At the PET-OMAD-S+D3(BJ) (machine-learned potential) level, a 2D sheet of trigonal InGaSe2 in P3m1, no. 156 (layer count 3) shows a cleavage energy of 0.5 J/m^2.

At the optPBE-vdW level, P substituting for C (site 1 of 2) in GeSiC in Cm (1 in 12) (remark: doubtful: it includes the strain energy of another functional's geometry) shows an energy of substitution of -0.1 eV.

At the r²SCAN level, the (100) surface of LaPdZn2Si in Imm2 (8.5 Å film) shows a DOS within ~0.2 eV of EF of 0.443 states/eV per atom.

At the MACE-MPA-0 (machine-learned potential) level, monoclinic Zr4Ta2C5 in C2/m, no. 12 shows a formation energy from the elements of -0.8 eV/atom.

According to SevenNet-0 (machine-learned potential), a neutral Sc-on-Mg antisite in MgScNb2N4 in P2/m (32-atom cell, from the pure elements) has an E_f of -2.0 eV.

According to AM05, Zn substituting for Cu (4-fold site) in Ca2MgCu3As4 in P-4m2 (1 in 12) (remark: doubtful: it includes the strain energy of another functional's geometry) has an energy of substitution of 0.2 eV.

At the GGA-PBEsol level, tetragonal Rb2PdH4 in I4/mmm, no. 139 (remark: doubtful) shows a direction-averaged hole mass mh (harmonic mean) of 7.055 m0.

At the PBEsol0+SOC level, the neutral Sb_As defect (site 5 of 6) in monoclinic In8PAs6Sb in Cm, no. 8 (32-atom supercell) shows a calculated largest eigenvalue gap in the neighborhood of the Fermi level of 0.639 eV and a calculated E_LUMO − E_HOMO of 0.639 eV.